First-principles data

According to r2SCAN meta-GGA, KNaZn2As2 [P-3m1] has a density ρ of 3.993 g cm⁻³, an average nearest-neighbor distance of 2.727 angstrom, a length of lattice vector a of 4.183 angstrom, a c-axis lattice parameter of 9.405 angstrom and an average As-site bond length (3 nearest neighbors) of 2.416 angstrom.
At the r2SCAN meta-GGA level, Bi2Ir [Fm-3m] shows a density ρ of 13.48 g cm⁻³, an average nearest-neighbor distance of 2.901 angstrom, a length of lattice vector a of 6.700 angstrom and an average Ir-site bond length (8 nearest neighbors) of 2.901 angstrom.
At the r2SCAN meta-GGA level, Ag₅Sn [P2/m] shows a density ρ of 9.969 g cm⁻³ and a Sn–neighbour distance averaged over the 12 closest atoms of 2.972 angstrom.
At the r2SCAN meta-GGA level, Hf₂PdSb₃ [P4̄m2] shows a density ρ of 10.37 g cm⁻³, an average nearest-neighbor distance of 2.900 angstrom, a length of lattice vector a of 3.939 angstrom, a c-axis lattice parameter of 8.557 angstrom and an average Pd-site bond length (8 nearest neighbors) of 2.885 angstrom.
According to r2SCAN meta-GGA, AuCuIn2S4 [I-4] has a density ρ of 5.674 g cm⁻³, an average nearest-neighbor distance of 2.380 angstrom, a length of lattice vector a of 5.638 angstrom, a c-axis lattice parameter of 11.39 angstrom and an average S-site bond length (4 nearest neighbors) of 2.452 angstrom.
At the r2SCAN meta-GGA level, Cu3P [P6322] shows a density ρ of 6.624 g cm⁻³, an average nearest-neighbor distance of 2.289 angstrom, a length of lattice vector a of 5.398 angstrom, a c-axis lattice parameter of 4.402 angstrom and an average P-site bond length (6 nearest neighbors) of 2.289 angstrom. Experiment gives Cu3P (Cu3As type) a density of 7.15 g/cm³ (298 K).
At the r2SCAN meta-GGA level, CoPt₃ [Pm3̄m] (+3% biaxial strain in the (001) plane) shows a density ρ of 18.01 g cm⁻³, an average nearest-neighbor distance of 2.732 angstrom, a minimum first-shell distance around Co of 2.732 angstrom, a longest Co bond length in the first coordination shell of 2.819 angstrom and a (001) out-of-plane strain of -3.429 %.
At the r2SCAN meta-GGA level, Zn₂Pb₂BiAsSb₂ [P1] shows a density ρ of 6.959 g cm⁻³, an average nearest-neighbor distance of 2.614 angstrom, a length of lattice vector a of 6.298 angstrom, a unit-cell parameter b of 6.340 angstrom, a c-axis lattice parameter of 7.808 angstrom and an As–neighbour distance averaged over the 4 closest atoms of 2.610 angstrom.